First-principles data

* Ge₂PbSi [P3m1]: LAK density of states within about 0.4 eV of the Fermi level 0.093 states/eV per atom
* 2H-MoTe2 [P63/mmc], neutral Te vacancy, 24-atom cell, Te-rich: rev-vdW-DF2 formation energy 2.88 eV